Calculated properties

At the r2SCAN+rVV10 level, the reaction SnCl2(g) → SnCl2* (addition to dangling bonds; the Sn atom bridges the two sites) at neighbouring atoms of two dimers in one row (bare Si and bare Si) on clean Si(001)-2×1 (2.36 nm² cell) (remark: this method missed its lab check on barriers; no saddle was found) shows an activation barrier (from the start of the path) of 0.00 eV.

According to RPBE//r2SCAN+rVV10, the etch step (*O)SiF3 + HCl(g) → *OH + SiClF3(g) (HCl breaking the last Si-O back bond; once the site has reacted with 1 HF) on OH-terminated α-quartz SiO2(0001) (9.7 geminal silanols/nm²) (lateral cell area of 1.44 nm²) (remark: r2SCAN+rVV10 missed its lab check on barriers) has an activation barrier (from the adsorbed state) of 1.76 eV, a transition-state energy (relative to the separated reactants) of 1.81 eV, a reverse barrier (from the adsorbed products) of 2.14 eV and an overall barrier (largest rise from any state to a later one, desorption included) of 1.81 eV.